ωB97M-V/SMD//B3LYP-D4 predicts that the intermediate in the aqueous cleavage of the Ga-N bond of GaF2(H2O)-NHGa(OH)2(H2O) (a cluster model of GaN) by HF (3 further explicit waters, etchant at 1 mol/L, a path on which the metal first binds the new group; at this point: with the bond whole and a new group other than water on the metal) has a Wiberg bond index (WBI) for the Ga-N bond to the departing group of 0.52, a net atomic charge of the gallium centre from intrinsic atomic orbitals of 1.42 e and an IAO charge on the leaving N of -0.95 e.